Computed values

Compound & System & Theory & Remark & Surface segregation energy from a substitutional site in bulk Cu, solute at its most stable site on either fracture surface (negative if bound) [eV] \\
\hline
Pb segregated at the Σ5 (310)[001] symmetric tilt grain boundary in fcc Cu & solute coverage of one atom per 0.81 nm² & r2SCAN & not checked against measurements & -2.67 \\